Task: estimate the HSE06 ΔSCF on r2SCAN+rVV10 geometries result for a surface C atom (bonded to 3 H, and to S of the adsorbate; 0.8 Å below the adsorbate-free surface's top heavy atom) beside reacted SO2 (turned into CH3O2S (with CH3 from the slab, on Si)) on α-cristobalite SiO2(101) with 2.4 OSiMe3 and 2.4 OH per nm² (coverage 0.61 per nm²) (remark: its lab check passed, but had no case like this; one of several forms of this termination; other products may be lower).
Answer: C 1s core ionization energy (relative to the vacuum level of the surface with no adsorbate, calibrated using one experimental peak) 289.75 eV

Q: What does r2SCAN+rVV10 give for a Pca2_1 Hf$_{0.5}$Zr$_{0.5}$O$_2$(111) ferroelectric capacitor with Pt(111) electrodes under short-circuit boundary conditions (6 cation planes thick, ordered alloy, fcc Pt strained to fit the film, abrupt single-domain model, polarization counted from cubic fluorite, with 1/2 O removed for each outermost cation at its top interface, polarized away from the top interface) (remark: the same calculation in HSE06 missed its lab check)?
A: The electron barrier Φ$_e$ at the interface with negative bound polarization charge is 2.11 eV, the n-type SBH (polarization into the interface) is 2.33 eV, the hole Schottky barrier height with polarization pointing away from the interface is 2.49 eV and the Schottky barrier for holes Φ$_{Bp}$ (P toward the contact) is 2.27 eV.

Q: What does HSE06 on r2SCAN+rVV10 geometries give for La/Ta co-substituted Pca2₁ Hf$_{0.5}$Zr$_{0.5}$O$_2$ (La on 6.25% of cation sites, Ta on 6.25% of cation sites) ((001) layer under equibiaxial strain of -2%, one Hf$_{14}$Zr$_{14}$La$_2$Ta$_2$O$_{64}$ special quasi-random cell, domain-wall-free switching with interchange of spacer and polar sublayers) (remark: not checked against measurements)?
A: The ferroelectric switching energy barrier is 43.4 meV per formula unit.

Task: estimate the r²SCAN result for an O atom (bonded to 1 In and 2 Ga; 2.56 Å from the defect) at interstitial H (charge -1; as H on metal; nearest metals Ga at 1.8 Å, In at 2.1 Å, In at 2.3 Å, In at 3.0 Å and Ga at 3.3 Å) in amorphous oxide of In and Ga in the atomic ratio 1:1 (remark: not checked against measurements; a learned potential made the glass; usually not the lowest form at this charge; without the cell's charged background, about 0.2 eV higher per unit of positive charge; with the core hole its sign may differ).
Answer: initial-state O 1s binding energy relative to the average for oxygen in the defect-free film 0.34 eV and defect-induced initial-state shift in the O 1s binding energy of the same atom -0.09 eV

Task: estimate the HISS result for Ca on Hf's site next to interstitial H in monoclinic HfO2 [P21/c] (net spin 1 μB at charge 0 and 0 μB at charge -1) (remark: one charge is never the lowest (negative U); from an extrapolated curve; such barriers missed their lab check, and real ones can be far lower).
Answer: Marcus-theory energy barrier to electron capture, initial charge 0 2.48 eV

Task: estimate the HSE06 on r2SCAN geometries result for In$_2$O$_3$ (cubic, Ia-3) with 6.25% Bi occupancy of the In sublattice (1.9×10²¹ cm⁻³) (neutral dopants periodically arranged on sites of symmetry -3 with 6-fold oxygen coordination, undoped lattice constants from r2SCAN, SOC omitted) (remark: not checked against measurements; another form is close in energy, and other methods may prefer it; the conduction band edge is ill-defined).
Answer: doping-induced shift of the lowest level of the split conduction band edge -1.831 eV, unfolding weight of the lowest-energy CBM sublevel 40 %, doping-induced energy shift of the second level from the bottom of the split CB edge manifold 0.760 eV and spectral weight carried by the second-lowest level arising from the conduction-band-edge splitting 58 %

Q: What does DD-PBE0 on HSE06 geometries give for Cl on O's site next to Nb on Zr's site in monoclinic ZrO2 [P21/c] (charge 0, spin 1, on the O site with 3 Zr at a mean 2.09 Å, about C1 symmetry, nucleus: Cl with 1 Nb at 2.36 Å, 2 Zr at 2.44 to 2.62 Å and 3 O at 2.65 to 2.71 Å, part of the defect, 2.36 Å from the atom with the most spin) (remark: the isotropic part lacks core polarization)?
A: The a$_{iso}$(³⁵Cl) is -2.46 MHz and the axial part b of the chlorine-35 hyperfine interaction (where A∥ = a + 2b) is -1.05 MHz.

Q: What does r2SCAN ΔSCF on r2SCAN+rVV10 geometries give for a C atom (in C8H20N2Si; bonded to 2 H, N and C; C-N 1.46 Å, C-C 1.52 Å; one of 2 alike) of reacted SiH2(NEt2)2 (split into C8H21N2Si (on Mo) and H (on Mo)) on pristine molybdenum (110) substrate (surface coverage 0.65 nm⁻²) (remark: not checked against measurements; other products may be lower)?
A: The core-level C 1s binding-energy shift (relative to C bonded to 2 H, N and C in gaseous SiH2(NEt2)2, after adding the adsorbate-free surface's work function) is -0.89 eV, the initial-state part of the C 1s shift (relative to C bonded to 2 H, N and C in gaseous SiH2(NEt2)2, after adding the adsorbate-free surface's work function) is 0.83 eV and the final-state (screening) part of the C 1s shift (relative to C bonded to 2 H, N and C in gaseous SiH2(NEt2)2, after adding the adsorbate-free surface's work function) is -1.72 eV.

Task: estimate the r²SCAN result for an In atom (bonded to 5 O; to 4 O without the defect; 2.82 Å from the defect) at interstitial H (charge -1; as a hydroxyl; nearest metals Zn at 2.5 Å, Zn at 2.6 Å, Ga at 2.7 Å, In at 2.7 Å and In at 2.8 Å) in a-InGaZnO (In:Ga:Zn = 5:1:6) (remark: not checked against measurements; a learned potential made the glass; it may ionize in a larger cell; metals trap two of the electrons, and in HSE06 such forms are almost never as stable as charge +1; includes a lasting rearrangement of the glass; without the cell's charged background, about 0.2 eV higher per unit of positive charge; with the core hole its sign may differ).
Answer: initial-state In 1s binding energy relative to the average for indium in the defect-free film -0.15 eV and defect-induced initial-state shift in the In 1s binding energy of the same atom -0.12 eV

Q: What does BEEF-vdW on rev-vdW-DF2 geometries give for an ordered monolayer of the amine C18H39N (R-NH2 → RNH2*, R = octadecyl) on clean NiAl(110) surface (grafting density 3.46 molecules/nm², 2 per simulation cell) (remark: this kind of calculation missed its lab check; such changes were mostly too negative)?
A: The work function shift ΔΦ on coating is -2.46 eV.

Task: estimate the HSE06 on r2SCAN geometries result for the P-4m2 phase of Si$_3$Ge with bismuth substituted for 3.12% of its germanium atoms (3.8×10²⁰ dopants per cm³) (ordered alloy, periodic dopants in charge state q = 0, undoped lattice parameters from r2SCAN, w/o SOC) (remark: this method missed its lab check; the sampled k-points may miss some valleys).
Answer: optical effective mass of electrons m*$_{opt}$ 0.400 m₀ and unscreened plasma energy ħω_p 1.14 eV

Q: What does GGA-PBEsol give for the band of the symmetric Si-Cl stretch of Cl bonded to Si (the 2nd highest in wavenumber of 3 such; one mode per cell) at the reacting site before the step O-H* + O-Si(SiCl3)Cl2* → (O)2Si(SiCl3)Cl* + HCl (earlier: Si2Cl6 binds at O-H and loses Cl as HCl; SiCl3 = trichlorosilyl) on amorphous InGaZnO4 with 6.9 OH per nm² (1.2 nm² cell) (remark: not checked against measurements; one small patch, and a learned potential made the glass; rough, from few k-points)?
A: The in-plane IR intensity per cell (x + y) is 210 km/mol.

Task: estimate the r2SCAN ΔSCF on r2SCAN+rVV10 geometries result for an N atom (in C4H12N2Zr; bonded to 2 C and Zr; one of 2 alike) of the adsorbed product of the step O-H* + O-Zr(NMe2)3* → (O)2Zr(NMe2)2* + HNMe2 (earlier: Zr(NMe2)4 binds at O-H and loses NMe2 as HNMe2) on hydroxyl-terminated hexagonal La$_2$O$_3$(0001) with a surface OH density of 10.0 nm⁻² (surface coverage 0.83 nm⁻²) (remark: its lab check passed, but had no case like this; one of several forms of this termination; the surface is metastable, as it has a lower form; the product may have lower forms; a little less sure, as it converged slowly).
Answer: N 1s core ionization energy (relative to the vacuum level of the surface with no adsorbate, calibrated using one experimental peak) 400.90 eV

Q: What does r2SCAN on r2SCAN+rVV10 geometries give for a surface O atom (bonded to 3 Ti, and to C of the adsorbate; 0.1 Å above the adsorbate-free surface's top heavy atom) beside intact adsorbed CF2 on TiN(111) covered by 2/3 ML O + 1/3 ML OH, both on the N sites that continue the bulk lattice (surface coverage 1.08 nm⁻²) (remark: an idealized termination; at best metastable, as a reacted form is lower)?
A: The atoms-in-molecules (AIM) charge on O in the ground state is -1.28 e and the atoms-in-molecules (AIM) charge on O with the core vacancy present and its charge counted is -0.80 e.

Q: What does DD-r2SCAN give for an interstitial H atom in cuprite Cu$_2$O (M$_{tot}$ = 1 μ_B at q = 0, M$_{tot}$ = 0 μ_B at q = -1, metastable state at q = 0) (remark: one vibration describes it poorly; from an extrapolated curve; such barriers missed their lab check, and real ones can be far lower)?
A: The Marcus-theory energy barrier to electron capture, initial charge 0 is 0.61 eV, the height of the crossing point above the initial-state minimum in the configuration coordinate diagram, hole capture at q = -1 is 1.79 eV and the hole capture barrier from Marcus theory (initial charge state -1) is 0.45 eV.

Q: What does HSE06 on r2SCAN geometries give for a Ga atom (bonded to 5 O; 2.51 Å from the defect) at an O vacancy holding one H (charge +1; as H on metal; the missing O was bonded to 3 Ga; nearest metals Ga at 1.6 Å, Ga at 2.7 Å, Ga at 3.2 Å, Ga at 3.4 Å and Zn at 3.4 Å) in amorphous Ga-Zn oxide (Ga:Zn = 2:1) (remark: such values missed their lab check; a learned potential made the glass)?
A: The C_Q(⁷¹Ga) is 24.9 MHz.

Q: What does r2SCAN+rVV10 give for Hf$_{0.5}$Zr$_{0.5}$O$_2$ (polar orthorhombic Pca2₁) doped with Sr on 6.25% of the cation sublattice and charge-balanced by vacancies on 3.12% of O sites (one Hf$_{15}$Zr$_{15}$Sr$_2$O$_{62}$ quasi-random supercell as a single-domain (001) film, equibiaxial strain of +2%, Voigt axes set with 1 on the long axis and 3 on the polarization vector counted from the fluorite structure) (remark: not checked against measurements)?
A: The stiffness tensor element c$_{11}$ is 248 GPa, the stiffness tensor element c$_{22}$ is 326 GPa, the stiffness tensor element c$_{33}$ is 323 GPa, the stiffness tensor element c$_{23}$ is 97 GPa, the stiffness tensor element c$_{13}$ is 76 GPa and the stiffness tensor element c$_{12}$ is 74 GPa.

Q: What does r²SCAN give for F on O's site next to Mg on Ti's site in tetragonal SrTiO3 [I4/mcm] (charge -1, on the O site with 2 Ti at 1.96 Å and 4 Sr at 2.76 Å, atom: Sr with 1 F at 2.60 Å and 11 O at 2.66 to 2.87 Å, 2.6 Å from the defect)?
A: The QTAIM atomic charge of Sr in the ground state is 1.63 e and the change in Sr Bader charge relative to the perfect crystal is 0.00 e.

Task: estimate the HSE06//r2SCAN+rVV10 result for fluorinated rutile TiO$_2$(110) (reconstructed, terminal and bridging F) with 3.5 O per nm² each replaced by 2 F (simulation cell with a 1.15 nm² cross-section parallel to the surface) (remark: a rebuilt layer, which a real surface needn't reach; sensitive to the slab's thickness).
Answer: change in the vacuum level from the unmodified surface, with potentials aligned deep in the slab -0.13 eV

Task: estimate the r2SCAN on r2SCAN+rVV10 geometries result for 2H-MoSe2 (P63/mmc) with I on 1% of the Se sites (3.2×10²⁰ cm⁻³) (bulk layered crystal, periodic array of neutral dopants, at the undoped r2SCAN+rVV10 lattice, no spin-orbit coupling) (remark: the same calculation in HSE06 missed its lab check).
Answer: theoretical doping-induced change in the separation of the host-like conduction and valence band edges -0.045 eV

Q: What does HSE06 give for the B–Si complex (B$_{\mathrm{C}}$–Si$_{\mathrm{C}}$) in 4H-SiC (4H polytype, charge 0, spin 1/2, on the quasi-cubic site of C and the quasi-cubic site of C, about C1 symmetry, nucleus: Si with 3 C at 1.87 to 1.88 Å and 1 Si at 2.20 Å, 4.91 Å from the atom with the most spin) (remark: the isotropic part lacks core polarization)?
A: The ²⁹Si A-tensor principal component of least magnitude is -24.3 MHz, the ²⁹Si hyperfine parameter A$_2$ (principal values ordered by magnitude) is -25.6 MHz and the largest-magnitude principal value of the ²⁹Si hyperfine tensor is -53.5 MHz.

Task: estimate the r²SCAN result for CoAl [Pm$\bar{3}$m, no. 221] (uniaxial strain ⊥ (100), zero transverse strain) (remark: run without spin, though a magnetic state lies lower at the highest stress; past the first instability in r2SCAN).
Answer: volume change at 48% tensile strain 48.0 %, volume change at 51% tensile strain 51.0 %, volume change at 54% tensile strain 54.0 %, volume change at 57% tensile strain 57.0 %, volume change at 60% tensile strain 60.0 % and volume change at 63% tensile strain 63.0 %

Q: What does HSE06 give for the C–Hf complex (C$_{\mathrm{Al}}$–Hf$_{\mathrm{Al}}$) in α-Al$_2$O$_3$ [R$\bar{3}$c, no. 167] (charge +1, spin 1/2, about C3 symmetry, nucleus: O with 4 Al at 1.84 to 2.00 Å, 3.86 Å from the atom with the most spin, mean of 3 alike) (remark: this charge is never the stable one)?
A: The N$_p$↑ − N$_p$↓ in the atom's PAW sphere is 0.003 electrons.

Task: estimate the HSE06 on r2SCAN geometries result for an O atom (neighbours Zn at 1.98 Å (which has 4 O), Zn at 2.08 Å (4 O), In at 2.14 Å (3 O), In at 2.21 Å (6 O); 3.0 Å from the defect) at an O vacancy holding one H (charge 0; as H on metal; the missing O was bonded to 2 In and 1 Ga; nearest metals Ga at 1.8 Å, In at 2.4 Å, In at 2.5 Å, Ga at 3.1 Å and Zn at 3.2 Å) in a-InGaZnO (In:Ga:Zn = 3:1:2) (remark: not checked against measurements; a learned potential made the glass; it may ionize in a larger cell; this form is never the stable one in HSE06).
Answer: isotropic hyperfine interaction constant of the ¹⁷O nucleus -41.8 MHz, principal ¹⁷O hyperfine coupling constant of smallest magnitude -32.4 MHz, ¹⁷O hyperfine tensor eigenvalue of second-largest magnitude -32.6 MHz and ¹⁷O hyperfine coupling A$_{zz}$ (largest-magnitude principal value) -60.4 MHz

Task: estimate the r2SCAN+rVV10 result for one Cs atom on free-standing monolayer 1T-ZrS2 with one S vacancy in the upper face (where it lands from above) (remark: this method missed its lab check).
Answer: height relative to the layer mid-plane (negative below) 3.32 Å

Q: What does RPBE//rev-vdW-DF2 give for a SiHCl$_2$ surface species on the mixed Co–Si termination of CoSi(100) with cyclopentadienyl (Cp) preadsorbed at an areal density of 1.9 nm⁻² (1.56 nm² of surface per periodic cell) (remark: the same calculation in rev-vdW-DF2 missed its lab check on clean surfaces)?
A: The E$_f$ [HCl(g)/SiH$_4$(g)/H$_2$(g) reference] is -2.00 eV.

Q: What does r2SCAN ΔSCF give for the O–Sc complex (O$_{\mathrm{N}}$–Sc$_{\mathrm{Al}}$) in AlN (charge +1, atom: Sc with 3 N at 2.02 to 2.06 Å and 1 O at 2.10 Å, part of the defect) (remark: such values missed their lab check, which had only other elements)?
A: The Sc 2p core-level shift with respect to Sc_Al in the 0 charge state is 1.11 eV, the initial-state Sc 2p binding-energy shift with respect to the Sc_Al defect with charge 0 is 1.13 eV and the final-state component of the Sc 2p CLS (vs. Sc_Al with q = 0) is -0.02 eV.

Q: What does r2SCAN ΔSCF on r2SCAN+rVV10 geometries give for a surface Ga atom (bonded to 5 O; 1.7 Å below the adsorbate-free surface's top heavy atom) beside reacted AlMe3 (split into C2H6Al (on Ga and O) and CH3 (on Ga)) on bare β-Ga2O3(010) (coverage 0.73 per nm²) (remark: its lab check passed, but had no case like this; the surface is metastable, as it has a lower form; its calibration, in a metal, may not carry over; other products may be lower)?
A: The Ga 2p3/2 core ionization energy (relative to the vacuum level of the surface with no adsorbate, calibrated using one experimental peak) is 1123.56 eV.

Task: estimate the r²SCAN result for ZnO (P63mc) with P on 6.25% of the Zn sites (2.6×10²¹ cm⁻³) (periodic array of neutral dopants, at the undoped r2SCAN lattice, site symmetry m, no spin-orbit coupling) (remark: not checked against measurements; the Fermi level is uncertain).
Answer: Fermi level position above the CBM 1.246 eV

Task: estimate the HSE06 on r2SCAN geometries result for an extra Ir atom in amorphous La2Si2O7 (charge -1, Fermi level at mid-gap, mean over cells' lowest sites) (remark: not checked against measurements; a learned potential made the glass).
Answer: solution energy relative to an isolated Ir atom -2.34 eV

Task: estimate the harmonic transition-state theory on rev-vdW-DF2 result for the reaction Ni(CH2CHCH2)(Cp)* → Ni(cyclo[CCHCHCHCH])(CH2CHCH2)* + H* on Ni/Si-terminated NiSi(111) precovered with 3.5 CH3 per nm² (1.16 nm² of surface per periodic cell) (remark: this method missed its lab check on clean surfaces' barriers; the layer rearranges into a higher form than its reference, and a lower one may exist; the barrier may be far too high, as the path may not begin at the reactant's lowest pose; may be too fast, as any rise to the separated fragments isn't counted).
Answer: log10(k$_1$/s⁻¹), forward step, T = 200 °C 2.2, log10(k$_1$/s⁻¹), forward step, T = 300 °C 4.1 and log10(k$_1$/s⁻¹), forward step, T = 400 °C 5.5

Q: What does r2SCAN+rVV10 give for an isolated slab with 6 metal-atom layers built from bulk P21/c ZrO$_2$ in the (111) orientation (bare, doped with 1 La for Zr and 1 interstitial H per 49 Å² cell, dopants in the middle layers) (remark: not checked against measurements)?
A: The mean change on doping in the bond vectors of cation layer 1, counted from the surface, mean of both faces is 0.03 Å, the mean change on doping in the bond vectors of cation layer 2, counted from the surface, mean of both faces is 0.07 Å and the mean change on doping in the bond vectors of cation layer 3, counted from the surface, mean of both faces is 0.18 Å.